DFT results

Q: What does r²SCAN ΔSCF on r²SCAN+rVV10 geometries give for a C atom (in C5H10O2; bonded to 3 H and C; one of 3 alike) of reacted tBuCOOH (turned into C6H13O2 (with CH3 from the slab, on Si)) on amorphous SiO2 with 2.1 OSiMe3 and 2.1 OH per nm² (coverage 0.69 per nm²) (remark: not checked against measurements; one small patch, and a learned potential made the glass; the surface is metastable, as it has a lower form; other products may be lower)?
A: The core-level C 1s binding-energy shift (relative to C bonded to 3 H and C in gaseous tBuCOOH, a mean over 3 such atoms) is -1.28 eV, the initial-state part of the C 1s shift (relative to C bonded to 3 H and C in gaseous tBuCOOH, a mean over 3 such atoms) is -0.64 eV and the final-state (screening) part of the C 1s shift (relative to C bonded to 3 H and C in gaseous tBuCOOH, a mean over 3 such atoms) is -0.64 eV.